Computed values

HSE06 predicts that EuAlF5 (Immm) has a calculated band-gap energy of 3.20 eV.
r²SCAN gives Ti10Ga6C (P-31m, #162) (remark: metallic, and in good metals electrons carry most of the heat) a B/G ratio of 1.50, a longitudinal wave velocity of 6.58 km s⁻¹, a transverse sound velocity of 3.91 km s⁻¹, an average sound velocity of 4.33 km s⁻¹, a Debye temperature of 516 K and a theoretical minimum κL of 1.3 W/mK.